First-principles data

Crystal	System	Method	Remark	Adsorption energy for molecular (undissociated) adsorption, negative if favourable [eV]
SiOCH, modeled as methylated amorphous SiO₂ with 2.8 Si-CH₃ and 1.4 OH per nm²	RuO4 adsorbed on a full inhibitor layer of butylphosphonic acid (bound by BuPO3H2 + OH* → PC4H10O3* + H2O; 0.7 per nm²), 1.45 nm² cell	rev-vdW-DF2//r2SCAN+rVV10	not checked against measurements; one patch of a glass that a learned potential made; the slab may have a lower form	-0.32